Computed values

Calculations on palladium substituting for rhodium (Pd_Rh) (site 4 of 4) in W2Rh9Zn (space group P4/mmm) (5.56% Pd) with r2SCAN meta-GGA yield a mean density of states in a window of roughly ±0.4 eV centred on EF of 0.721 states/eV per atom.
With r2SCAN meta-GGA, we obtain for a film with its surfaces parallel to the (001) planes of CaIn2Ir4Ge4 (about 13 Å thick (on the ordered crystal's own axes)) an E_vac − EF of 5.02 eV.
With r2SCAN+SOC, we obtain for the (110) face of L21 HfPd2Sn (4.6 Å film) an E_vac − EF of 4.18 eV.
Calculations on Mg3PdAl3SnGe (space group P-6) with r2SCAN meta-GGA yield a B0 of 75 GPa.
Calculations on LaPdAuAg (space group R3m) with r2SCAN meta-GGA yield a mean density of states in a window of roughly ±0.2 eV centred on EF of 0.369 states/eV per atom and an average vF of 5.813 10⁵ m/s.
Calculations on the (001) surface of USb (space group Fm-3m) (18.3 Å film) with r2SCAN meta-GGA (remark: doubtful: the cell isn't fully relaxed) yield an E_surf of 0.81 J/m^2.
With r2SCAN+D3(BJ), we obtain for a neutral vacancy on the indium sublattice (V_In) (site 1 of 4) in In4Al4PAs7 (space group R3m) (48-atom cell) a maximum atom-resolved spin moment of 0.415 μB.
Calculations on HfSb (space group P2_13) with HSE06 hybrid DFT yield an enthalpy of formation of -0.67 eV per atom.